r²SCAN+rVV10 gives CaIn2Te (space group No. 123) a ΔE_f of -0.9 eV per atom.

DFT-r2SCAN gives antiperovskite Nd3InC a ΔE_f of -0.5 eV per atom.

DFT-r2SCAN gives HfP (space group Fm-3m) a ΔE_f of -1.4 eV per atom.

DFT-r2SCAN predicts that aluminum iodate (Al(IO3)3) (space group No. 173) has a ΔE_f of -0.9 eV per atom.